DFT results

Crystal, Symmetry, Functional, Result
K2Ca2Si2O7, "P-31m, No. 162", r²SCAN, nearest neighbours (Si–O) 1.63 Å; nearest neighbours (Ca–O) 2.36 Å; nearest neighbours (K–O) 2.84 Å
YMg2Co9, "R-3m, No. 166", r²SCAN, nearest neighbours (Co–Co) 2.40 Å; nearest neighbours (Mg–Co) 2.80 Å; nearest neighbours (Y–Co) 2.83 Å
Na2AgCaBr5, "Cmc2_1, No. 36", r2SCAN+rVV10, nearest neighbours (Ag–Br) 2.64 Å; nearest neighbours (Ca–Br) 2.85 Å; nearest neighbours (Na–Br) 2.96 Å
Ba2Ag5Zn5, Pmmm, r²SCAN, nearest neighbours (Ag–Zn) 2.74 Å; nearest neighbours (Ag–Ag) 2.90 Å; nearest neighbours (Ba–Ag) 3.27 Å
BaAu3As, "I4mm, No. 107", r²SCAN, nearest neighbours (Au–As) 2.58 Å; nearest neighbours (Ba–Au) 3.50 Å
Y16Mg3Pd4Al, "R3m, No. 160", r²SCAN, nearest neighbours (Y–Pd) 2.86 Å; nearest neighbours (Mg–Mg) 3.07 Å; nearest neighbours (Mg–Al) 3.11 Å; nearest neighbours (Y–Al) 3.24 Å; nearest neighbours (Y–Mg) 3.36 Å
Cs2Rb3AuP2, "P6_3/mmc, No. 194", r2SCAN+rVV10, nearest neighbours (Au–P) 2.39 Å; nearest neighbours (Rb–Au) 3.40 Å; nearest neighbours (Rb–P) 3.43 Å; nearest neighbours (Cs–P) 3.52 Å
CeTe4Br6, "C2/m, No. 12", r2SCAN+rVV10, nearest neighbours (Te–Te) 2.71 Å; nearest neighbours (Ce–Br) 2.75 Å
Rb3WCl7, "P4/mbm, No. 127", r2SCAN+U+rVV10, nearest neighbours (W–Cl) 2.37 Å; nearest neighbours (Rb–Cl) 3.29 Å
IrCuGa4, I41/amd, r²SCAN, nearest neighbours (Cu–Ga) 2.51 Å; nearest neighbours (Ir–Ga) 2.53 Å
ZnNiTi(PO4)3, "R3c, No. 161", r2SCAN+U, nearest neighbours (P–O) 1.51 Å; nearest neighbours (Ti–O) 1.87 Å; nearest neighbours (Ni–O) 1.92 Å; nearest neighbours (Zn–O) 2.10 Å
Sr2Rh2Sn, C2/c, r²SCAN, nearest neighbours (Rh–Rh) 2.62 Å; nearest neighbours (Rh–Sn) 2.70 Å; nearest neighbours (Sr–Rh) 3.16 Å